First-principles data

HSE06 predicts that the Nb-Mo-Co compound Nb₂MoCo in P4/mmm (+3.6% uniaxial strain along [001]) has a theoretical band gap of 0.00 eV.
PBEsol gives In3AsS2 in Immm a theoretical band gap of 0.00 eV.